Simulation summary

- HNEt2 adsorbed on amorphous SiO2 with 4.1 OH per nm², coverage 0.69 per nm², reacted: C4H12N (with H from the surface, unbound): RPBE-D3//r²SCAN+rVV10 (remark: the same calculation in r2SCAN+rVV10 missed its lab check; one small patch, and a learned potential made the glass; the surface is metastable, as it has a lower form; other products may be lower) reactive adsorption energy from the gas (negative if exothermic) -1.30 eV
- HCl adsorbed on bare β-Ga2O3(010), coverage 0.73 per nm², reacted: split into Cl (on Ga) and H (on O), 1 Cl-H bond opened: rev-vdW-DF2//r²SCAN+rVV10 (remark: not checked against measurements; the surface is metastable, as it has a lower form; other products may be lower) reactive adsorption energy from the gas (negative if exothermic) -2.74 eV
- ZnMe2 adsorbed on hydroxylated wurtzite ZnO(0001), with 5.6 bridging OH per nm², coverage 0.92 per nm², reacted: split into ZnCH3 (on O) and CH3 (on Zn), 1 Zn-C bond opened: RPBE-D3//r²SCAN+rVV10 (remark: not checked against measurements; the slab has an unscreened polarization field; other products may be lower) reactive adsorption energy from the gas (negative if exothermic) -1.68 eV
- NEt3 adsorbed on hydroxylated anatase TiO2(001), with 4.7 terminal OH per nm², coverage 0.78 per nm², reacted: C6H16N (with H from the surface, unbound): HSE06-D3//r²SCAN+rVV10 (remark: not checked against measurements; the real surface's reconstruction is left out; other products may be lower) reactive adsorption energy from the gas (negative if exothermic) -1.43 eV